Simulation summary

Pd8Ga2Al (Immm) was studied in r²SCAN, where its atomic volume equals 14.9 Å3/atom.

Within r2SCAN+U, Mn3O2F6 (P-1) is found to have an atomic volume of 11.3 Å3/atom.

Within r2SCAN+rVV10, intermetallic BaIr$_{4}$Bi$_{12}$ (#204) is found to have an atomic volume of 27.6 Å3/atom.

intermetallic NbNiRhZn (#119) was studied in r²SCAN, where its atomic volume equals 13.7 Å3/atom.

Within r2SCAN+rVV10, the yttrium mercury telluride YHgTe$_{2}$ (#2) is found to have an atomic volume of 33.6 Å3/atom.

Zr$_{3}$NiIr$_{2}$ZnIn$_{2}$ (#38) was studied in r²SCAN, where its atomic volume equals 17.8 Å3/atom.

intermetallic La$_{5}$Co$_{2}$Sn (#140) was studied in r²SCAN, where its atomic volume equals 28.4 Å3/atom.

intermetallic Ag$_{2}$Au$_{8}$In (#12) was studied in r²SCAN, where its atomic volume equals 18.7 Å3/atom.